Calculated properties

DFT-r2SCAN predicts that B on Si's site next to P on Si's site in alpha-quartz SiO2 in P3221 (net spin 1 μB at charge -1 and 0 μB at charge -2, in a metastable form at charge -2) (remark: one charge is never the lowest (negative U); the pair isn't bound at some charges; such energies were too low in their lab check) has an optical ionization energy (vertical) for electron detrapping from charge -2 of 3.20 eV and a vertical photoluminescence energy for hole capture at charge -2 of 3.40 eV.
DD-r²SCAN gives Cl on C's site next to interstitial F in 4H-SiC in P63mc (on the hexagonal site of C, net spin 0 μB at charge 0 and 1 μB at charge -1, in a metastable form at charge 0) (remark: a lower electronic state was found; such values missed their lab check) an optical ionization energy (vertical) for electron detrapping from charge -1 of 1.13 eV and a vertical photoluminescence energy for hole capture at charge -1 of 2.37 eV.
HISS gives the H_{i}–Al_{Zr} center in HfZrO4 in Pc, no. 7 (M_tot = 1 μ_B at q = -1, M_tot = 0 μ_B at q = -2, metastable state at q = -2) (remark: one charge is never the lowest (negative U); such values missed their lab check) an optical ionization energy (vertical) for electron detrapping from charge -2 of 1.23 eV.
HISS predicts that interstitial Al in wurtzite AlN in P63mc (net spin 1 μB at charge 0 and 0 μB at charge -1, in a metastable form at charge 0) (remark: such values missed their lab check) has an optical ionization energy (vertical) for electron detrapping from charge -1 of 2.17 eV, a vertical photoluminescence energy for hole capture at charge -1 of 4.45 eV and a Franck-Condon photoionization energy for hole release from charge 0 of 6.59 eV.
HISS predicts that the Cr_{i}–C_{Si} center in diamond cubic Si (M_tot = 5 μ_B at q = +1, M_tot = 4 μ_B at q = 0, metastable state at q = +1) (remark: the pair isn't bound at some charges; a lower electronic state isn't ruled out; such values missed their lab check) has an optical ionization energy (vertical) for electron detrapping from charge 0 of 1.26 eV and a vertical photoluminescence energy for hole capture at charge 0 of 0.17 eV.
DD-r²SCAN predicts that the V_{O}–Si_{Hf} center in monoclinic HfO2 in P2_1/c, no. 14 (O sublattice position coordinated by 3 Hf atoms, mean separation 2.08 Å, total spin magnetization 0 μB (charge state 0), 1 μB (charge state -1)) (remark: such values missed their lab check) has an optical ionization energy (vertical) for electron detrapping from charge -1 of 2.83 eV.
DD-r²SCAN predicts that the N_{O} defect in rhombohedral perovskite LaAlO3 (M_tot = 0 μ_B at q = +3, M_tot = 1 μ_B at q = +2, metastable state at q = +2) (remark: it has rearranged away from the named sites; one charge is never the lowest (negative U); such values missed their lab check) has an optical ionization energy (vertical) for electron detrapping from charge +2 of 2.78 eV and a vertical photoluminescence energy for hole capture at charge +2 of 3.46 eV.
DD-r²SCAN gives interstitial Ni in alpha-Al2O3 in R-3c (net spin 0 μB at charge 0 and 1 μB at charge -1) (remark: one charge is never the lowest (negative U); such values missed their lab check) an optical ionization energy (vertical) for electron detrapping from charge -1 of 2.87 eV and a vertical photoluminescence energy for hole capture at charge -1 of 7.27 eV.
DFT-HSE06 predicts that P on O's site in rutile SnO2 in P42/mnm (net spin 1 μB at charge +4 and 0 μB at charge +3) (remark: it has rearranged away from the named sites; one charge is never the lowest (negative U); the same atoms are lower as another defect; an unsure charge correction; such energies were too low in their lab check) has an optical ionization energy (vertical) for electron detrapping from charge +3 of 0.96 eV and a vertical photoluminescence energy for hole capture at charge +3 of 1.90 eV.
DFT-HSE06 gives the Sc_{Ti} defect in anatase (TiO2) (spin-polarized, total moment 1 μB at charge state 0 and 0 μB at charge state -1) (remark: the same atoms are lower as another defect; the host also self-traps holes; such energies were too low in their lab check) a Franck-Condon photoionization energy for hole release from charge 0 of 2.28 eV.